First-principles data

[r2SCAN meta-GGA] NaB13C2 (space group Imma): m_e* = 1.10 mₑ